DFT results

ordered Ba$_{0.75}$Ca$_{0.25}$Te (space group Cmmm, no. 65) / DFT-r2SCAN / energy of formation -2.04 eV/atom